Computed values

We ran r²SCAN on r²SCAN+rVV10 geometries on an I atom (bonded to 3 Ru of the surface) of reacted HI (split into I (on Ru) and H (on Ru)) on Ru(0001) (clean surface) (adsorbate coverage of 0.99 per nm²) (remark: other products may be lower) and found that its Bader charge of I (ground state) is -0.17 e, its Bader charge of I (with the core hole, counting its charge) is 0.07 e and its adsorbate's gain of Bader electrons with the core hole (which overstates the charge transfer) is 0.76.
When an I atom (bonded to 3 Ir of the surface; one of 2 alike) of reacted TiI4 (split into I2Ti (on Ir) and 2 × I (on Ir)) on Ir(111) (clean surface) (adsorbate coverage of 0.98 per nm²) is calculated with r²SCAN on r²SCAN+rVV10 geometries (remark: other products may be lower), the Bader charge of I (ground state) is -0.02 e, the Bader charge of I (with the core hole, counting its charge) is 0.13 e and the adsorbate's gain of Bader electrons with the core hole (which overstates the charge transfer) is 0.90.
When an I atom (in HI2Si; bonded to Si; one of 2 alike) of reacted SiH2I2 (split into HI2Si (on O) and H (on Si)) on SiO₂ (amorphous, dried, strained and exposed Si, free OH: 1.4/nm²) (adsorbate coverage of 0.69 per nm²) is calculated with r²SCAN on r²SCAN+rVV10 geometries (remark: one small patch, and a learned potential made the glass; the surface is metastable, as it has a lower form; other products may be lower), the Bader charge of I (ground state) is -0.56 e, the Bader charge of I (with the core hole, counting its charge) is 0.13 e and the adsorbate's gain of Bader electrons with the core hole (which overstates the charge transfer) is 0.10.
We ran r²SCAN on r²SCAN+rVV10 geometries on an I atom (bonded to Si; accepting an H bond from O; one of 3 alike) of intact adsorbed SiI4 on a-Al₂O₃ (7.2 OH/nm²) (adsorbate coverage of 0.90 per nm²) (remark: one small patch, and a learned potential made the glass; the surface is metastable, as it has a lower form; at best metastable, as a reacted form is lower) and found that its Bader charge of I (ground state) is -0.49 e, its Bader charge of I (with the core hole, counting its charge) is 0.10 e, its adsorbate's gain of Bader electrons with the core hole (which overstates the charge transfer) is 0.12 and its range of the initial-state I 3d5/2 shifts over the like atoms (highest less lowest) is 0.23 eV.